Simulation summary

formula & symmetry & system & theory & remark & defect formation energy [eV] \\
\hline
δ-MoN & P6$_3$mc & neutral B interstitial defect (B$_{\mathrm{i}}$), 32-atom host supercell, Mo-rich regime & rev-vdW-DF2 & doubtful: it includes the strain energy of another functional's geometry & 3.59 \\
ZrTiSi$_2$ & Pmc2$_1$ & neutral Zr monovacancy (V$_{\mathrm{Zr}}$), 32-atom supercell, elemental reference states & r2SCAN meta-GGA & - & 3.77 \\
Mg$_2$SiGeO$_6$ & Cm & neutral F interstitial defect (F$_{\mathrm{i}}$), 30-atom supercell, elemental reference states & DFT (PBEsol) & - & 0.59 \\
HfW$_3$Al$_2$C$_2$ & P3m1 & neutral Hf on the W site (Hf$_{\mathrm{W}}$) (site 3 of 3), 32-atom supercell, elemental reference states & DFT-LDA & - & -1.64 \\
LiInO$_2$ & P4/nmm & neutral Li on the In site (Li$_{\mathrm{In}}$), +1.5% biaxial epitaxial strain on (001) (ordered-phase indexing), 32-atom simulation cell, elemental phases as reference & PET-OMat-S+D3(BJ) (machine-learned potential) & - & 2.39 \\
CuPt-ordered Ga2AsSb & R3m & neutral Sb-on-Ga antisite (next to 3 As and 1 Sb), 28-atom cell, from the pure elements & DFT (PBE) & - & 1.56 \\
cassiterite (SnO$_2$) & - & neutral O monovacancy (V$_{\mathrm{O}}$), 24-atom host supercell, Sn-rich regime & DFT (PBE) & - & 1.40 \\
ZrSnSe$_4$ & C2/m & neutral Zr monovacancy (V$_{\mathrm{Zr}}$), 36-atom supercell, elemental reference states & DFT-LDA & doubtful: it includes the strain energy of another functional's geometry & 7.36 \\
C15 Laves phase BaPd$_2$ & Fd-3m & neutral N interstitial defect (N$_{\mathrm{i}}$), 24-atom host supercell, Pd-rich regime & revTPSS & doubtful: it includes the strain energy of another functional's geometry & 1.27 \\
zincite (ZnO) & - & neutral O interstitial (O$_{\mathrm{i}}$), 36-atom host supercell, O-rich regime & DFT (PBEsol) & - & 1.76 \\
NbMo & Cmmm & neutral Nb on the Mo site (Nb$_{\mathrm{Mo}}$), Nb-rich chemical potentials, 32 atoms per supercell, biaxial ε$_∥$ = -1.5% in (100) & optB88-vdW & doubtful: it includes the strain energy of another functional's geometry & 0.22 \\
wurtzite MgO & - & neutral O monovacancy (V$_{\mathrm{O}}$), 48-atom host supercell, O-rich regime & r2SCAN meta-GGA & - & 6.70 \\
Hf3ZrMo8 & R3m & neutral Hf vacancy (next to 3 Hf, 12 Mo and 1 Zr), 36-atom cell, from the pure elements & r2SCAN meta-GGA & doubtful: it includes the strain energy of another functional's geometry & 5.74 \\
Sc5Al2N7 & C2/m & neutral Al-on-Sc antisite (site 3 of 3), 42-atom cell, from the pure elements & vdW-DF-cx & doubtful: it includes the strain energy of another functional's geometry & 1.99 \\
In$_4$P$_3$As & Amm2 & neutral As monovacancy (V$_{\mathrm{As}}$), 32-atom supercell, elemental reference states & DFT (PBE) & doubtful: it includes the strain energy of another functional's geometry & 2.02 \\
Sn2Ge7Si & Cm & neutral Li interstitial, 30-atom cell, from the pure elements & DFT (PBEsol) & doubtful: it includes the strain energy of another functional's geometry & -0.31 \\
Sr$_2$MgH$_6$ & P-3m1 & neutral Sr monovacancy (V$_{\mathrm{Sr}}$), 27-atom supercell, elemental reference states & SevenNet-0 (machine-learned potential) & - & 3.07 \\
Ti$_2$SiGe & P2/m & neutral Ge on the Ti site (Ge$_{\mathrm{Ti}}$), +1.5% biaxial epitaxial strain on (001) (ordered-phase indexing), 24-atom simulation cell, elemental phases as reference & DFT-LDA & doubtful: it includes the strain energy of another functional's geometry & 1.69 \\
Li2CdSiO4 & C2/m & neutral O vacancy (5-fold site), under -2.4% of biaxial strain in the (001) plane (on the ordered crystal's own axes), 24-atom cell, from the pure elements & MACE-MPA-0 (machine-learned potential) & - & 5.65 \\
SnSiGeO$_6$ & P1 & neutral O monovacancy (V$_{\mathrm{O}}$) (site 5 of 6), 27-atom supercell, elemental reference states & WC & doubtful: it includes the strain energy of another functional's geometry & 2.33 \\
In$_4$BAs$_2$Sb$_3$ & Cm & neutral In monovacancy (V$_{\mathrm{In}}$) (next to 1 As and 3 Sb), 30-atom supercell, elemental reference states & r2SCAN meta-GGA & doubtful: it includes the strain energy of another functional's geometry & 1.41 \\
GaAlN$_2$ & P3m1 & neutral Al on the Ga site (Al$_{\mathrm{Ga}}$) (site 2 of 2), 32-atom supercell, elemental reference states & PBEsol+D3(BJ) & doubtful: it includes the strain energy of another functional's geometry & -1.80 \\
La3YO6 & P3m1 & neutral O vacancy (site 4 of 6), 30-atom cell, from the pure elements & SevenNet-l3i5 (machine-learned potential) & - & 6.59 \\
TiNiAl$_4$ & Amm2 & neutral Al on the Ni site (Al$_{\mathrm{Ni}}$), 36-atom supercell, elemental reference states & DFT-LDA & doubtful: it includes the strain energy of another functional's geometry & 0.61 \\